RbPbI3 in R-3c was studied in DFT-r2SCAN (remark: doubtful: the result may have an error that comes from the set-up or the analysis), where its mean electron effective mass equals 0.29 electron masses.
Within DFT-r2SCAN, BaMg3Ge8O20 in Pm is found to have a mean electron effective mass of 0.32 electron masses.
Within DFT-r2SCAN, ordered PbZr0.5Hf0.5O3 in P4mm, #99 is found to have a mean electron effective mass of 0.33 electron masses.
Within DFT (LDA), CaCdOS in P6_3mc, #186 (uniaxial strain ∥ [0001]: +0.5%) is found to have a mean electron effective mass of 0.25 electron masses.
Within r2SCAN+D3(BJ), C5FeO5 in C2/c, #15 (+2% (001) biaxial strain, out-of-plane dimension fixed) is found to have a mean electron effective mass of 3.99 electron masses.
Within DFT-r2SCAN, AlAsSSe3 in P1 is found to have a mean electron effective mass of 0.62 electron masses.
lead cadmium selenide (PbCdSe2) in P6_3mc, #186 (uniaxial strain ∥ [11-20]: -3%) was studied in DFT (LDA), where its mean electron effective mass equals 0.24 electron masses.
Within DFT (LDA), Al5Sb3Se3 in Pmm2, #25 is found to have a mean electron effective mass of 0.20 electron masses.